Simulation summary

InSe in P3m1 by HSE06 with spin-orbit coupling → bandgap calculated using HSE06 with SOC 0.61 eV, HSE06 spin-splitting energy ΔE at the VBM 35 meV, HSE06 spin splitting at the conduction band minimum 2 meV, Rashba spin-orbit coupling parameter at the bottom of the conduction band in HSE06 0.24 eV Å, single-axis share of the spin texture at the conduction band minimum in HSE06 50 %, HSE06 overall share of conduction-band-edge spins along a single axis 50 %; vs observed: InSe (phase not stated): band gap = 1.19 eV (single crystal, 293 K)
TlCdAsTe₃ in Pc by HSE06 with spin-orbit coupling → bandgap calculated using HSE06 with SOC 0.81 eV, HSE06 spin-splitting energy ΔE at the VBM 139 meV, Rashba parameter at the valence band maximum (HSE06) 0.93 eV Å, proportion of spin along one axis at the top of the valence band (HSE06 functional) 95 %, HSE06 overall share of valence-band-edge spins along a single axis 95 %, HSE06 spin splitting at the conduction band minimum 66 meV
Sr₅Pb₃TeBr₁₄ in Imm2 by HSE06 with spin-orbit coupling → bandgap calculated using HSE06 with SOC 2.13 eV, HSE06 spin-splitting energy ΔE at the VBM 248 meV, Rashba parameter at the valence band maximum (HSE06) 1.45 eV Å, proportion of spin along one axis at the top of the valence band (HSE06 functional) 100 %, HSE06 overall share of valence-band-edge spins along a single axis 100 %, HSE06 spin splitting at the conduction band minimum 64 meV
Cs₄HgTeF₄ in P3m1 by HSE06 with spin-orbit coupling → bandgap calculated using HSE06 with SOC 0.90 eV, HSE06 spin-splitting energy ΔE at the VBM 0.000 meV, Rashba parameter at the valence band maximum (HSE06) 0.00 eV Å, HSE06 spin splitting at the conduction band minimum 32 meV, Rashba spin-orbit coupling parameter at the bottom of the conduction band in HSE06 1.09 eV Å, single-axis share of the spin texture at the conduction band minimum in HSE06 50 %
Ga₂Te₁₁(NH₂)₂ in P1 by HSE06 with spin-orbit coupling → bandgap calculated using HSE06 with SOC 0.97 eV, HSE06 spin-splitting energy ΔE at the VBM 162 meV, HSE06 spin splitting at the conduction band minimum 68 meV, Rashba spin-orbit coupling parameter at the bottom of the conduction band in HSE06 0.63 eV Å, single-axis share of the spin texture at the conduction band minimum in HSE06 69 %, HSE06 overall share of conduction-band-edge spins along a single axis 60 %
TlInCl₂ in Amm2 by HSE06 with spin-orbit coupling → bandgap calculated using HSE06 with SOC 1.77 eV, HSE06 spin-splitting energy ΔE at the VBM 12 meV, HSE06 spin splitting at the conduction band minimum 334 meV, ΔE_valley (VBM, HSE06) 12 meV, difference between the minimum direct gap and the fundamental gap (HSE06+SOC) 0.25 eV
K₃CdAsTe in Pmc2₁ by HSE06 with spin-orbit coupling → bandgap calculated using HSE06 with SOC 1.13 eV, HSE06 spin-splitting energy ΔE at the VBM 0.000 meV, Rashba parameter at the valence band maximum (HSE06) 0.04 eV Å, HSE06 spin splitting at the conduction band minimum 0.000 meV, Rashba spin-orbit coupling parameter at the bottom of the conduction band in HSE06 0.09 eV Å, single-axis share of the spin texture at the conduction band minimum in HSE06 98 %